First-principles data

DFT (LDA) predicts that AgPAsN [C2] (C2 atomic arrangement with 50% mixed pairs) (remark: doubtful: it includes the strain energy of another functional's geometry) has a formation enthalpy of 0.07 eV atom⁻¹. DFT (r2SCAN) predicts that RuRhP [F-43m] has a formation enthalpy of -0.60 eV atom⁻¹.